1. ordered Al0.75Ga0.25N in Pm-3m, #221: LDA ΔH_mix relative to AlN (Fm-3m) and GaN (Fm-3m) 28.68 meV per atom
2. ordered Al0.25Ga0.75N in Pm-3m, #221: MACE-MPA-0 (machine-learned potential) ΔH_mix relative to AlN (Fm-3m) and GaN (Fm-3m) 35.34 meV per atom
3. ordered Al0.5Ga0.5N in P4/mmm, #123: MS2 ΔH_mix relative to AlN (Fm-3m) and GaN (Fm-3m) 41.99 meV per atom